DFT results

1. elementary step Ru(CH₃)F₄* + * → RuF₄* + CH₃* on Ru(0001): RPBE//rev-vdW-DF2 (remark: this method puts whole depositions too far uphill) ΔE of reaction with adsorbates at infinite separation -0.25 eV
2. bare Mo(110), reaction MoF6 → MoF4* + F* + F*, 1.12 nm² cell: RPBE//r2SCAN+rVV10 (remark: not checked against measurements) reaction energy with the products still adsorbed and the surface annealed, referenced to the separated reactants -3.65 eV
3. the reaction CH3CH2CH2CH* → CH3CH2CH2C* + H* on Si-terminated CoSi2(111): r2SCAN+rVV10//rev-vdW-DF2 (remark: not checked against measurements) ΔE of reaction with adsorbates at infinite separation 0.60 eV
4. amorphous Al<sub>2</sub>O<sub>3</sub> with 7.2×10¹⁴ OH/cm², reaction O-H* + Ru(EtCp)2 → O-Ru(EtCp)* + EtCpH (Ru(EtCp)2 = bis(ethylcyclopentadienyl)ruthenium) at a full inhibitor layer of (dimethylamino)trimethylsilane (bound by SiMe3(NMe2) + H* → SiC3H9* + C2H7N; 2.7 per nm²), less one molecule per cell,, supercell area of 1.11 nm²: rev-vdW-DF2//r2SCAN+rVV10 (remark: not checked against measurements; one patch of a glass that a learned potential made; the slab has a lower form) reaction energy from the separated reactants to the adsorbed products 0.76 eV, net reaction energy with reactants and products at infinite separation 1.91 eV
5. non-crystalline SiO<sub>2</sub> with free OH at an areal density of 1.4 nm⁻², etch step (*O)2SiF2 + HF(g) + HF(g) → (*O)SiF3 + *OH + HF(g) (HF breaking the Si-O back bond, with a second HF as the proton's relay; once the site has reacted with 1 HF), Si site with initial bond lengths Si-F 1.58, 1.58 Å and Si-O 1.59, 1.60 Å, breaking the 1.60 Å bond, 1.45 nm² cell: r2SCAN+rVV10 (remark: not checked against measurements; one patch of a glass that a learned potential made; one site of one small amorphous model; the surface is metastable, as it has a lower form) reaction energy ΔE<sub>r</sub> (free reactants → free products) -0.42 eV, reaction energy E<sub>rxn</sub> (separated reactants to separated products, best of the sites sampled) -0.57 eV, energy of the adsorbed products relative to the separated reactants -0.95 eV
6. Br-covered Rh(111) (4.0 Br atoms per nm² on the terrace), etch step *RhBr + *Br → RhBr2(g) (the Rh is an adatom, and takes Br from the terrace), cell area 0.99 nm²: r2SCAN+rVV10 (remark: not checked against measurements; another form of the site takes a further ligand with no barrier; r2SCAN+rVV10's magnetism here may be an artefact; the open-shell product is less sure) reaction energy to the separated products 4.23 eV
7. the reaction H2* → 2 H* on Ru/Si-terminated CsCl-type RuSi(110): RPBE//rev-vdW-DF2 (remark: not checked against measurements) ΔE of reaction with adsorbates at infinite separation -0.05 eV
8. Br loss from SiBr<sub>3</sub>I* to give SiBr<sub>2</sub>I* and Br* on Si-terminated C49-TiSi<sub>2</sub>(021) (a axis shortest, b axis longest): r2SCAN+rVV10//rev-vdW-DF2 (remark: not checked against measurements; the surface itself rearranges; a bond is so stretched that an adsorbate may be little more than its pieces) ΔE of reaction with adsorbates at infinite separation -1.67 eV
9. amorphous Ta2O5 with 4.7 OH per nm², reaction O-[C5H13O2Si]* + Hf(NMe2)4 → O-Hf(NMe2)3* + [C5H13O2Si]NMe2 (Hf(NMe2)4 = tetrakis(dimethylamido)hafnium) at a full inhibitor layer of trimethoxy(propyl)silane (bound by Si(nPr)(OMe)3 + H* → SiC5H13O2* + CH4O; 1.6 per nm²), 1.27 nm² cell: HSE06-D3(BJ)//r2SCAN+rVV10 (remark: not checked against measurements; one patch of a glass that a learned potential made; other bonds change too; the slab has a lower form) reaction energy from the separated reactants to the adsorbed products -0.51 eV
10. NH<sub>2</sub>/NH-terminated amorphous Si<sub>3</sub>N<sub>4</sub> (4.3 NH<sub>2</sub>/nm², 4.3 NH/nm²), reaction N-H* + Ru(EtCp)(dmpd) → N-Ru(dmpd)* + EtCpH (Ru(EtCp)(dmpd) = (2,4-dimethylpentadienyl)(ethylcyclopentadienyl)ruthenium) at a full inhibitor layer of acetic acid (bound by AcOH + NH2* → C2H3O2* + NH3; 4.3 per nm²), supercell area of 1.16 nm²: HSE06-D3(BJ)//r2SCAN+rVV10 (remark: not checked against measurements; its edge-sharing tetrahedra may be unusually reactive; one patch of a glass that a learned potential made; the slab has a lower form) net reaction energy with reactants and products at infinite separation 2.31 eV
11. W (110), bare, reaction [S]* + HfCl4 → Cl* + [S]HfCl3* at a full inhibitor layer of butanethiol (bound by BuSH → C4H9* + S* + ½ H2; 2.7 per nm²), supercell area of 1.48 nm²: optB88-vdW//r2SCAN+rVV10 (remark: not checked against measurements) reaction energy from the separated reactants to the adsorbed products -0.71 eV, net reaction energy with reactants and products at infinite separation 3.82 eV
12. elementary step CH<sub>3</sub>CHCH<sub>2</sub>* → CH<sub>2</sub>CHCH<sub>2</sub>* + H* on the Si-terminated (011) surface of MnP-type RhSi (axes b < a < c): RPBE//rev-vdW-DF2 (remark: not checked against measurements) ΔE of reaction with adsorbates at infinite separation 0.05 eV
13. Ti(NH)Cl₂(ads) → TiNCl₂(ads) + H(ads) on TiN(100) with mixed N/Ti termination: optB88-vdW//rev-vdW-DF2 (remark: this method puts whole depositions too far uphill) ΔE of reaction with adsorbates at infinite separation 0.62 eV
14. amorphous HfO2 with 6.7 OH per nm², reaction [CHO2]* + HfCp(NMe2)3 → NMe2* + [CHO2]Hf(C5H5)(NMe2)2* (HfCp(NMe2)3 = (cyclopentadienyl)tris(dimethylamido)hafnium) at a full inhibitor layer of HCOOH (bound by HCOOH + OH* → CHO2* + H2O; 6.7 per nm²), less one molecule per cell,, 1.19 nm² cell: rev-vdW-DF2//r2SCAN+rVV10 (remark: not checked against measurements; one patch of a glass that a learned potential made) reaction energy from the separated reactants to the adsorbed products -1.06 eV
15. the reaction H2O* → OH* + H* on Si-terminated tetragonal MoSi2(112) precovered with 12.1 O per nm², 1.24 nm² cell: optB88-vdW//rev-vdW-DF2 (remark: not checked against measurements; the surface itself rearranges; the layer rearranges into a higher form than its reference, and a lower one may exist; the layer has a lower arrangement that the search missed; may include a further rebuilding of the surface) ΔE of reaction with adsorbates at infinite separation -0.80 eV
16. a-SiBCN containing 8 at.% H (Si<sub>28</sub>B<sub>24</sub>N<sub>54</sub>C<sub>8</sub>H<sub>10</sub> cell), reaction Si-N + HF → Si-F + H-N of one molecule with one Si-N bond, one representative bond, d(Si–N) = 1.78 Å, forming ∠Si–N–Si = 111° and 122°, attacked Si bound to 4 N, leaving N to 3 Si: PBE0-D3(BJ) on r2SCAN+rVV10 geometries (remark: the same calculation in r2SCAN+rVV10 missed its lab check on reaction energies; the glass is a bond-switching model; this glass's gap and easiest reactions may be those of defects) ΔE<sub>r</sub> with respect to the isolated gas molecule and the empty glass host (exothermic if < 0) -0.64 eV